CuAlAsO (P4/nmm) was studied in DFT-r2SCAN, where its shortest Al–O distance equals 1.91 Å, its shortest Cu–Cu bond length equals 2.44 Å and its shortest Cu–As distance equals 2.48 Å.
Within DFT-r2SCAN, Ta6C5 (C2/m) is found to have a second-order elastic constant C11 of 508 GPa, a second-order elastic constant C12 of 160 GPa, a second-order elastic constant C13 of 174 GPa, a second-order elastic constant C22 of 513 GPa, a second-order elastic constant C23 of 191 GPa and a second-order elastic constant C33 of 501 GPa.
La3Ge7 (Cmmm) was studied in DFT-r2SCAN, where its reflectance at 450 nm equals 53 %, its reflectance at 550 nm equals 55 %, its reflectance at 633 nm equals 61 % and its reflectance at 650 nm equals 62 %.
Within r2SCAN+rVV10, CsK2IBr4 (C2/c, #15) is found to have a formation enthalpy of -1.45 eV per atom.
Within DFT-HSE06, (C3H6O)(Br2) (C2/c, #15) is found to have a computed band gap of 3.63 eV.
Fr2CeAgCl6 (Fm-3m, #225) was studied in r2SCAN+U, where its volume equals 33.0 Å³ per atom.
Ca2ZnAsP (Cmc21) was studied in DFT-r2SCAN, where its B_0 equals 54 GPa.
Within DFT-r2SCAN, the 121Sb Mössbauer spectrum of Sr2PtSbO6 (C2/m, #12) is found to have a δ(Sb) relative to InSb of 7.14 mm/s, a quadrupole coupling eQV_zz at the Sb site of 8.43 mm/s, a zz component of the Sb electric-field-gradient tensor in its principal axis system of -19.2 ×10²¹ V/m² and a Sb-site field-gradient asymmetry parameter of 0.02.
Within DFT-r2SCAN, Ni3Ge2 (R-3m, #166) is found to have a ⟨V_Bader⟩(Ni) of 11.2 Å3 and a ⟨V_Bader⟩(Ge) of 15.5 Å3.
Au2Sn3 (C2/m) was studied in DFT-r2SCAN, where its free-carrier plasma frequency equals 4.90 eV, its rms Fermi velocity ⟨v_F²⟩^(1/2) equals 7.88 ×10⁵ m/s, its ρ_0 × λ equals 17.1 ×10⁻¹⁶ Ω m², its ħω_p,min equals 3.82 eV, its max. plasma freq. equals 5.68 eV and its resistivity × MFP along the best axis equals 13.1 ×10⁻¹⁶ Ω m².
Within r2SCAN+rVV10, Cs2RaBr4 (I-42d) is found to have a shortest Ra–Br distance of 3.39 Å and a shortest Cs–Br distance of 3.51 Å.
Within DFT-r2SCAN, Lu2O2(CO3) (Cmcm, #63) is found to have an electron effective mass m* of 1.30 mₑ.
LaBO3 (R3m, #160) was studied in DFT-r2SCAN, where its energy separation ΔE to the next valence band equals 0.70 eV.
Within DFT-r2SCAN, Fe2NiB2 (P4/mbm, #127) is found to have an average interband ε₂ between 800 and 2500 nm of 35.
Within DFT-r2SCAN, Mn3C (P6322) is found to have a shortest Mn–C distance of 2.00 Å.
Hf2ZnAl3 (R-3m, #166) was studied in DFT-r2SCAN, where its Fermi-level density of states equals 0.33 per eV per atom.